bond scission of adsorbed CH2CO that gives CH2C* and O* on ruthenium (0001) by rev-vdW-DF2 (remark: not checked against measurements) → reaction energy (each species adsorbed separately) -1.09 eV
the reaction Al(CH3)3Br* + MoO2Br* → Al(CH3)2Br* + MoO2(CH3)Br* on Mo(321) by RPBE//rev-vdW-DF2 (remark: this method puts whole depositions too far uphill) → reaction energy (each species adsorbed separately) -0.39 eV